compound; symmetry; functional; result
ZrBr₄; P2/c; HSE06+D3; mean distance from Zr to its 6 nearest neighbours 2.648 Å
Zr₂PtSe₃STe₂; Cm; r2SCAN+D3(BJ); mean distance from Zr to its 6 nearest neighbours 2.766 Å
ordered Hf₀.₅Zr₀.₂₅Ti₀.₂₅SSe; C2/m; r2SCAN+D3(BJ); "mean distance from Zr to its 6 nearest neighbours 2.629 Å; mean distance from Ti to its 6 nearest neighbours 2.539 Å"
HfZrTiS₆; Cm; r2SCAN+D3(BJ); "mean distance from Zr to its 6 nearest neighbours 2.549 Å; mean distance from Ti to its 6 nearest neighbours 2.448 Å"